Computed values

According to DFT (r2SCAN), Pd14CuSb (Amm2) has a mean atomic volume of 15.1 A^3/atom. According to DFT (r2SCAN), Fe2Rh3Pd3 (Pmmm) has a mean atomic volume of 13.9 A^3/atom. At the r2SCAN+U level, RaV2(P2O7)2 (P-1) shows a mean Bader basin volume V_Bader of Ra of 29.0 Å^3, a mean Bader basin volume V_Bader of V of 7.9 Å^3, a mean Bader basin volume V_Bader of P of 2.8 Å^3 and a mean Bader basin volume V_Bader of O of 15.5 Å^3. At the DFT (r2SCAN) level, Zr7Ir2Te2 (Imm2) shows a ⟨q_Bader⟩(Zr) of 1.24 e, a ⟨q_Bader⟩(Ir) of -2.84 e and a ⟨q_Bader⟩(Te) of -1.51 e. At the r2SCAN+rVV10 level, MnIn2Zr2Se6 (C2/m) shows a density of states effective mass for electrons of 3.1 m_e, a 300 K effective density of conduction-band states NC of 1.4e+20 cm⁻³, a splitting between the lowest CB and the next like-spin CB of 0.04 eV, an effective hole mass of 0.33 m_e, a valence-band density-of-states effective mass of 0.53 m_e and a NV (300 K) of 9.6e+18 cm⁻³. At the DFT (r2SCAN) level, NbNi6Cu (P-6m2) shows a 4d orbital population per Nb atom (occupied states) of 4.4, a barycentre of the filled part of the Nb 4d band referenced to the Fermi energy of -3.40 eV, a 3d orbital population per Ni atom (occupied states) of 8.9, a barycentre of the filled part of the Ni 3d band referenced to the Fermi energy of -1.89 eV, a 3d orbital population per Cu atom (occupied states) of 9.7 and a barycentre of the filled part of the Cu 3d band referenced to the Fermi energy of -2.83 eV. At the DFT (r2SCAN) level, CaFeOSe (Cmc2_1) shows an elastic constant C11 of 116 GPa, an elastic constant C12 of 58.7 GPa, an elastic constant C13 of 32.6 GPa, an elastic constant C22 of 83.9 GPa, an elastic constant C23 of 32.5 GPa and an elastic constant C33 of 143 GPa. According to DFT (r2SCAN), Ca5Ni9P7 (P-6) has a 3d orbital population per Ni atom (occupied states) of 8.9, a barycentre of the filled part of the Ni 3d band referenced to the Fermi energy of -2.19 eV, a 3p orbital population per P atom (occupied states) of 4.2 and a barycentre of the filled part of the P 3p band referenced to the Fermi energy of -4.07 eV. According to DFT (r2SCAN), LiCa2Pt4Ge3 (P-4m2) has a magnitude of the Ca quadrupole coupling constant of 1.12 MHz and a highest zero-field quadrupole resonance frequency of the Ca nuclei of 0.226 MHz. At the DFT (r2SCAN) level, HfTa2NbC4 (P2/m) shows a ΔHf of -0.80 eV per atom. According to DFT (r2SCAN), ErBiW2O9 (Pnma) has a ΔHf of -2.52 eV per atom. According to DFT (r2SCAN), La6CoSn2 (Fm-3m) has an optical reflectivity R at 450 nm of 54 %, an optical reflectivity R at 550 nm of 44 %, an optical reflectivity R at 633 nm of 50 % and an optical reflectivity R at 650 nm of 51 %. At the DFT (r2SCAN) level, Gd3CoAl3Ge2 (P-62m) shows a largest local spin moment inside an integration sphere of 7.08 μB. According to DFT (r2SCAN), Mn2Rh3Ir2 (C2/m) has a Vzz(Mn) of -1.00 ×10²¹ V/m², a manganese electric field gradient (EFG) asymmetry parameter of 0.81, a magnitude of the Mn quadrupole coupling constant of 8.01 MHz and a highest zero-field quadrupole resonance frequency of the Mn nuclei of 2.18 MHz. At the DFT (r2SCAN) level, Tl2CuCrS4 (Fddd) shows a ΔHf of -0.54 eV per atom. At the DFT (r2SCAN) level, ZrNi4Sn (F-43m) shows an imaginary dielectric function ε2 (interband only) at 3 eV of 17 and an imaginary dielectric function ε2 (interband only) at 5 eV of 7.3.